Within r2SCAN, Lu15ScO24 [C2, #5] is found to have an ε_∞ of 3.90, a vibrational part of the static dielectric constant of 9.07, a real part of the refractive index of 1.98, a double refraction of 0.003, a reflectivity below the band gap of 0.107 and a high-frequency polarizability α_∞ of 64.6 Å³ per formula unit.

Within HSE06, Sr3WO6 [R-3, #148] is found to have an ε_∞ of 3.44, a real part of the refractive index of 1.85, a double refraction of 0.038, a reflectivity below the band gap of 0.090 and a high-frequency polarizability α_∞ of 17.1 Å³ per formula unit.

Within r2SCAN, Tl2WO4 [P-3m1, #164] (remark: has imaginary modes) is found to have an ε_∞ of 3.99, a real part of the refractive index of 2.00, a double refraction of 0.010, a reflectivity below the band gap of 0.111, a high-frequency polarizability α_∞ of 16.7 Å³ per formula unit and a highest LO frequency of the IR-active modes of 942 cm^-1. When Tl2WO4 (phase not stated) is measured, the refractive index is 2.08 (at 589 nm).

Within HSE06, PdTiO4 [Cmmm, #65] is found to have an ε_∞ of 8.25, a real part of the refractive index of 2.87, a double refraction of 0.312, a reflectivity below the band gap of 0.234 and a high-frequency polarizability α_∞ of 10.7 Å³ per formula unit.

BaZrO3 [Imma] was studied in r2SCAN, where its ε_∞ equals 4.48, its vibrational part of the static dielectric constant equals 48.8, its real part of the refractive index equals 2.12, its double refraction equals 0.001, its reflectivity below the band gap equals 0.129 and its high-frequency polarizability α_∞ equals 9.54 Å³ per formula unit. In the lab, BaZrO3 (Pm-3m) shows an electronic permittivity of 4.

Within HSE06, beta-KBiSe2 is found to have an ε_∞ of 8.12, a real part of the refractive index of 2.85, a double refraction of 0.899, a reflectivity below the band gap of 0.231 and a high-frequency polarizability α_∞ of 20.1 Å³ per formula unit.

α-hexacelsian (BaAl2Si2O8) was studied in r2SCAN, where its ε_∞ equals 2.49, its vibrational part of the static dielectric constant equals 4.82, its real part of the refractive index equals 1.58, its double refraction equals 0.007, its reflectivity below the band gap equals 0.050 and its high-frequency polarizability α_∞ equals 15.1 Å³ per formula unit. When BaAl2Si2O8 (celsian, C2/c) is measured, the refractive index is 1.59 (at 589 nm, single listed value) and the size of the birefringence is 0.01 (at 589 nm).

MnGe(SO4)3 [R3c] was studied in HSE06, where its ε_∞ equals 2.58, its real part of the refractive index equals 1.61, its double refraction equals 0.009, its reflectivity below the band gap equals 0.054 and its high-frequency polarizability α_∞ equals 18.0 Å³ per formula unit.

BaY2S4 [Cmcm, #63] was studied in r2SCAN and r2SCAN+rVV10, where its ε_∞ equals 5.55, its vibrational part of the static dielectric constant equals 9.63, its real part of the refractive index equals 2.36, its double refraction equals 0.042, its reflectivity below the band gap equals 0.163 and its high-frequency polarizability α_∞ equals 25.8 Å³ per formula unit.

Sr3In2O6 [I4/mmm, #139] was studied in r2SCAN (remark: has imaginary modes), where its ε_∞ equals 3.91, its real part of the refractive index equals 1.98, its double refraction equals 0.071, its reflectivity below the band gap equals 0.108, its high-frequency polarizability α_∞ equals 20.3 Å³ per formula unit and its highest LO frequency of the IR-active modes equals 679 cm^-1.

Within HSE06, Na2GeS3 [P2_1/c, #14] is found to have an ε_∞ of 3.84, a real part of the refractive index of 1.96, a double refraction of 0.087, a reflectivity below the band gap of 0.105 and a high-frequency polarizability α_∞ of 16.3 Å³ per formula unit.

Ag2CrF5 [Immm, #71] was studied in HSE06, where its ε_∞ equals 2.74, its real part of the refractive index equals 1.65, its double refraction equals 0.044, its reflectivity below the band gap equals 0.061 and its high-frequency polarizability α_∞ equals 9.51 Å³ per formula unit.